Computed values

With LAK ΔSCF on r²SCAN geometries, we obtain for an In atom (with a share of the trapped electrons; neighbours O at 2.12, 2.14 and 2.17 Å; nearest metal Zn at 2.62 Å; 2.55 Å from the defect) at interstitial H (charge -1; as a hydroxyl; nearest metals In at 2.6 Å, Zn at 2.6 Å, Ga at 2.7 Å, Ga at 2.8 Å and In at 3.0 Å) in amorphous form of InGaZnO4 (remark: not checked against measurements; a learned potential made the glass; metals trap two of the electrons, and in HSE06 such forms are almost never as stable as charge +1; includes a lasting rearrangement of the glass; without the cell's charged background, about 0.2 eV higher per unit of positive charge) an In 3d core-level binding energy shift relative to the In average in the defect-free film of -0.31 eV.